First-principles data

In2Pt2Sr (I4/mmm, tetragonal) was studied in MS-B86bl, where its calculated band gap equals 0.00 eV.

SnLa4Se3 (I4/mmm, tetragonal) was studied in rev-vdW-DF2, where its average volume per atom equals 30.3 Å^3/atom.

MgCaGe (Pnma, orthorhombic) was studied in r2SCAN meta-GGA, where its average volume per atom equals 23.1 Å^3/atom.

Zn2AgAu3 (P4/mmm, tetragonal) (in the Au3AgCu2 lattice) was studied in AM05, where its calculated band gap equals 0.00 eV.

ordered Ta0.5Nb0.5PtS3Se (Cm, monoclinic) was studied in r²SCAN+D3(BJ), where its average volume per atom equals 19.5 Å^3/atom.

Within PET-OMat-S (machine-learned potential), Hf2Sn (P63/mmc) is found to have a bulk modulus of 115 GPa.

Within SevenNet-0 (machine-learned potential), BaMgSiSn2 (I-4m2) (on the lattice of BaMgGaSn2) is found to have a lowest ω_opt(Γ) (< 0 if imaginary) of -33.58 cm-1.

LaBa3 (P-6m2, hexagonal) was studied in GGA-PBEsol, where its lowest ω_opt(Γ) (< 0 if imaginary) equals 23.21 cm-1, its 300 K lattice-scattering resistivity in the basal plane equals 87.25 μΩ·cm, its c-axis resistivity due to electron-phonon scattering at room temperature equals 89.32 μΩ·cm, its electron-phonon coupling parameter equals 0.478 and its electron MFP at room temperature equals 3.184 nm.

Zn3Cd3S2Te4 (Cm, monoclinic) ((001) in-plane biaxial strain of +1.5%) was studied in HSE06 hybrid DFT, where its maximum first-shell S–neighbour separation r_max equals 2.684 Å and its strain along the (001) plane normal equals -0.977 %.

ordered BeZnSe1.5Te0.5 (R3m, rhombohedral) was studied in mTASK, where its directional harmonic mean hole mass ⟨1/mh*⟩⁻¹ equals 0.332 m_e.

Zn3Zr2Ti (P4/mmm, tetragonal) was studied in rVV10, where its mean density of states in a window of roughly ±0.4 eV centred on EF equals 0.645 states/eV per atom.

Within GGA-PBEsol, KGeSb (P63mc, hexagonal) is found to have a G_VRH of 17.55 GPa, a polycrystalline Young's modulus (Hill) of 43.57 GPa, an elastic stiffness c11 of 59.52 GPa, an elastic stiffness c12 of 18.78 GPa and an elastic stiffness c13 of 14.29 GPa.

MoLaRa2O6 (Fm-3m, cubic) was studied in PET-MAD-S 1.6 (machine-learned potential), where its average volume per atom equals 16.4 Å^3/atom.

Ga2Al2N3P (Cmm2) was studied in GGA-PBEsol, where its lowest ω_opt(Γ) (< 0 if imaginary) equals 147.7 cm-1.

Within GGA-PBEsol, Y4CaSe7 (Cm, monoclinic) (remark: doubtful) is found to have an average electronic part of the relative permittivity of 8.223 and an orientationally averaged refractive index in the long-wavelength limit of 2.868.

Within PET-MAD-S 1.6 (machine-learned potential), Cu2CdPbS4 (I-42m) is found to have a lowest ω_opt(Γ) (< 0 if imaginary) of 65.98 cm-1.

Within SCAN, ZrMg2O4 (C2/m, monoclinic) is found to have a calculated band gap of 4.41 eV.

Within r2SCAN meta-GGA, ordered Cs0.25Rb0.75Te (Pm, monoclinic) is found to have a me* of 0.96 m_e.

YLaRbKTe4 (P2/m, monoclinic) was studied in r²SCAN+D3(BJ)-ATM, where its average volume per atom equals 38.0 Å^3/atom.

Within r²SCAN+rVV10, Pb2SnO4 (P1, triclinic) ((001) in-plane biaxial strain of +3%) is found to have a calculated band gap of 2.13 eV.

kesterite ZnCu2GeTe4 ((001)-plane biaxial strain: -1.5%, cell clamped out of plane) was studied in MACE-MPA-0 (machine-learned potential), where its lowest ω_opt(Γ) (< 0 if imaginary) equals 50.37 cm-1.

Bi2O2Se (bismuth oxyselenide) (I4/mmm, tetragonal) (under 5 GPa pressure) was studied in GGA-PBEsol, where its elastic stiffness c33 equals 159.2 GPa, its elastic stiffness c44 equals 34.96 GPa, its isotropic Poisson ratio (VRH) equals 0.315, its longitudinal wave speed cL in a polycrystal equals 4.150 km s⁻¹, its S-wave velocity of the polycrystalline material equals 2.157 km s⁻¹ and its θD from the mean sound velocity equals 277.8 K. Experimentally, Bi2O2Se (I4/mmm) at ambient pressure has a Poisson's ratio of 0.36, a longitudinal speed of sound of 3.541 km/s and a transverse speed of sound of 1637 m/s.

AgNCO (Cmcm, orthorhombic) ((100) in-plane biaxial strain of +1%) was studied in r²SCAN+D3(BJ), where its maximum first-shell O–neighbour separation r_max equals 1.229 Å.

B2 cobalt monosilicide (uniaxial [001] strain of -0.5%) was studied in r2SCAN meta-GGA, where its mean density of states in a window of roughly ±0.2 eV centred on EF equals 0.480 states/eV per atom, its Fermi-surface average of vF equals 2.698 10⁵ m/s, its spin polarisation of the electronic states near the Fermi level equals -64.30 %, its largest local spin magnetic moment μ_spin equals 0.967 μ_B, its total energy per atom referenced to zero strain equals 0.247 meV per atom and its axial stress under uniaxial loading (tensile positive) equals -1.230 GPa.